When a neutral sulfur-on-tin antisite (SSn) (next to 3 S and 3 Se) in a sheet of PtSn2S3Se3 (27-atom cell) is calculated with HSE06@PBE (remark: doubtful), the electron affinity is 4.41 eV.

We ran PBEsol on monoclinic Ge7C (C2/m, No. 12) and found that its density of states within about 0.4 eV of the Fermi level is 0.123 states/eV per atom.